Computed values

1. reaction TaNBr* + H* → TaN* + HBr* on N-terminated ε-TaN(10-11): rev-vdW-DF2 (remark: this method missed its lab check; probably too high; only an estimate, as no saddle converged) activation energy relative to the separately adsorbed reactants 3.37 eV
2. reaction CHC* + O* → C2* + OH* on the Mo(111) surface: r2SCAN+rVV10//rev-vdW-DF2 (remark: the same calculation in rev-vdW-DF2 missed its lab check) activation energy relative to the separately adsorbed reactants 0.94 eV
3. H₂* + Cl* → H* + HCl* on Ni₂Si(100) (δ phase, Ni termination, cell axes b < a < c): rev-vdW-DF2 (remark: this method missed its lab check; only an estimate, as no saddle converged) activation energy relative to the separately adsorbed reactants 1.12 eV
4. surface reaction SiN(CH₃)₂* + H* → HN(CH₃)₂* + Si* on the Si-terminated NbSi₂(10-12) surface: r2SCAN+rVV10//rev-vdW-DF2 (remark: the same calculation in rev-vdW-DF2 missed its lab check; the saddle is only one stage's, and another may be higher; DFT didn't follow the whole path) activation energy relative to the separately adsorbed reactants 1.46 eV
5. elementary step Si₃H₈(ads) + Cl(ads) → SiH₃SiH₂SiH₂(ads) + HCl(ads) on the Si-terminated (111) surface of CoSi₂: optB88-vdW//rev-vdW-DF2 (remark: the same calculation in rev-vdW-DF2 missed its lab check; an adsorbed state has a lower form, perhaps behind a barrier; a lower path, on which other bonds change too, may exist; a lower minimum lies just before the saddle; DFT didn't follow the whole path) activation energy relative to the separately adsorbed reactants 1.13 eV
6. reaction CH₃CH* + O* → CH₂CH* + OH* on the Ir(211) surface: rev-vdW-DF2 (remark: this method missed its lab check) activation energy relative to the separately adsorbed reactants 1.64 eV
7. the reaction cyclo[C(CHCH2)CHCHCHCHCH]* + O* → cyclo[C(CHCH)CHCHCHCHCH]* + OH* on Ru(10-11): r2SCAN+rVV10//rev-vdW-DF2 (remark: the same calculation in rev-vdW-DF2 missed its lab check) activation energy relative to the separately adsorbed reactants 1.49 eV
8. elementary step RuCl₂(ads) + H(ads) → RuCl(ads) + HCl(ads) on the Al-terminated (100) surface of RuAl: RPBE//rev-vdW-DF2 (remark: only an estimate, as no saddle converged) activation energy relative to the separately adsorbed reactants 1.42 eV
9. surface reaction NH₂(ads) + O(ads) → NH(ads) + OH(ads) on Co/Si-terminated CoSi(100): rev-vdW-DF2 (remark: this method missed its lab check) activation energy relative to the separately adsorbed reactants 1.13 eV
10. the reaction CH3C(CH2)CH2* + O* → CH3C(CH)CH2* + OH* on W(110): RPBE//rev-vdW-DF2 activation energy relative to the separately adsorbed reactants 1.44 eV
11. reaction CH₃N(CH₃)CHCHN(CH₃)CH₃* + O* → CH₃N(CH₃)CHCN(CH₃)CH₃* + OH* on the Co(0001) surface: optB88-vdW//rev-vdW-DF2 (remark: the same calculation in rev-vdW-DF2 missed its lab check) activation energy relative to the separately adsorbed reactants 0.96 eV
12. elementary step AlH(CH₃)₂F* + RhF₅* → Rh(CH₃)F₅* + AlH(CH₃)F* on Al/Rh-terminated RhAl(110): r2SCAN+rVV10//rev-vdW-DF2 (remark: the same calculation in rev-vdW-DF2 missed its lab check; a pose with a barely broken bond is lower; only an estimate, as no saddle converged; the top lies below the separated reactants or products) activation energy relative to the separately adsorbed reactants 0.77 eV
13. step NH₃* + O* → NH₂* + OH* on the Si-terminated (111) facet of the C54 phase of TiSi₂: optB88-vdW//rev-vdW-DF2 (remark: the same calculation in rev-vdW-DF2 missed its lab check) activation energy relative to the separately adsorbed reactants 0.60 eV
14. reaction MoO2Cl2* + SiH3* → MoO2Cl* + SiH3Cl* on Mo/Si-terminated tetragonal MoSi2(110): RPBE//rev-vdW-DF2 activation energy relative to the separately adsorbed reactants 0.60 eV
15. reaction CH₃CH(CH₃)NC(CH₃)NC(CH₂)CH₂* + O* → CH₃CH(CH₂)NC(CH₃)NC(CH₂)CH₂* + OH* on the Cu(111) surface: rev-vdW-DF2 (remark: this method missed its lab check) activation energy relative to the separately adsorbed reactants 1.18 eV
16. reaction CH₃CH₂OH* + Cl* → CH₃CH₂O* + HCl* on the Rh(111) surface: RPBE//rev-vdW-DF2 (remark: a lower path, on which other bonds change too, may exist) activation energy relative to the separately adsorbed reactants 1.55 eV